Computed values

conversion of aqueous [Zr(OH)2(H2O)6]²⁺ to [Zr(OH)3(H2O)3]⁺ and H⁺ accompanied by loss of 2 H2O molecules; ωB97M-V/SMD//B3LYP-D4 with 12 explicit outer waters plus a DLPNO-CCSD(T) correction found without them (remark: the same calculation in ωB97M-V/SMD missed its lab check; the method's mean absolute error on like measurements is 1.9 log units); dissociation constant (pKa, 25 °C): 3.3
amorphous In-Ga-Zn oxide (In:Ga:Zn = 2:1:1), Zn atom (bonded to 4 O; 3.07 Å from the defect) at interstitial H (charge -1; as a hydroxyl; nearest metals Zn at 2.5 Å, Ga at 2.8 Å, In at 2.8 Å, In at 3.0 Å and In at 3.0 Å); HSE06 on r2SCAN geometries (remark: such values missed their lab check; a learned potential made the glass; it may ionize in a larger cell; metals trap two of the electrons, and in HSE06 such forms are almost never as stable as charge +1); ⁶⁷Zn quadrupole coupling C_Q (eQV_zz/h): 25.8 MHz
Si–N bond cleavage by aqueous H2PO4⁻ in the silicon nitride cluster model Si(NHSiH3)2F-NHSiH3, 3 added explicit waters, c(etchant) = 1 mol/L, along the associative path; LC-ωPBE-D3(BJ)/SMD//B3LYP-D4 (remark: this method missed its lab check); relative Gibbs energy of the pre-reactive complex (25 °C, separated reactants as zero): 17.1 kJ/mol; Gibbs energy of activation Δ‡G for TS1 measured from the isolated reactants (formation of the Si-O bond, 25 °C): 37.2 kJ/mol; ΔG(INT1, adduct) at 25 °C relative to separated reactants: 17.0 kJ/mol; G_rel of the 2nd TS (H transfer, 25 °C, reference: reactants at infinite separation): 26.0 kJ/mol; Gibbs free energy of the second intermediate (adduct) relative to the separated reactants at 25 °C: -1.6 kJ/mol; Gibbs free energy change from the isolated reactants to transition state 3 (silicon–nitrogen bond scission) at 25 °C: 3.6 kJ/mol
N vacancy close to the Si(001)/Si3N4 interface, layer: amorphous Si3N4, distance from interface 1: 2.1 Å, bonded atoms: 3 Si; HSE (remark: one site in one model; this method missed its lab check); energy level above the valence band of silicon for a vertical change of charge state from +1 to 0: 1.29 eV; ionic relaxation energy in charge state 0 after a vertical transition from charge state +1: 0.70 eV; energy level above the valence band of silicon for a vertical change of charge state from 0 to +1: -0.04 eV; ionic relaxation energy in charge state +1 after a vertical transition from charge state 0: 0.63 eV; ΔQ (+1/0): 1.9 amu^½ Å
H2S adsorbed on diamond(111), with one H on each top C atom, coverage 1.14 per nm², intact; RPA+rSE@PBEsol//r2SCAN+rVV10 (remark: not checked against measurements); binding energy to the surface (negative if bound): -0.14 eV
β-Si3N4 in P63/m, Mg on Si's site next to a vacancy of N, charge 0, spin 1/2, on the N site with 3 Si at a mean 1.73 Å, about Cs symmetry, nucleus: Si with 3 N at 1.69 Å, with the most spin; HSE (remark: this charge is never the stable one; the isotropic part lacks core polarization); Fermi-contact hyperfine coupling a for silicon-29: -145 MHz; b(²⁹Si) (A∥ = a + 2b): -20.3 MHz
β-Ga2O3 (C2/m) with F on 1.11% of the O sites (6.3×10²⁰ cm⁻³), periodic array of neutral dopants, site beside 3 Ga (1 of them tetrahedral), at the undoped r2SCAN lattice, site symmetry m, no spin-orbit coupling; r²SCAN (remark: not checked against measurements; another form is close in energy, and other methods may prefer it); penetration of the Fermi level into the rigid conduction band of the undoped host filled with as many electrons: 0.838 eV; rigid-band density of states at the Fermi level of the undoped host at the same electron concentration: 1.4e+21 per eV per cm³
gaseous ScOCl, name: chlorooxoscandium; CCSD(T)//ωB97X-D3(BJ) (remark: not checked against measurements); vertical ionization energy: 10.40 eV; adiabatic IP: 9.78 eV; EA_v: 1.29 eV; electron affinity E(optimized neutral) − E(optimized anion): 1.41 eV; vertical detachment energy (VDE) of the anion: 1.45 eV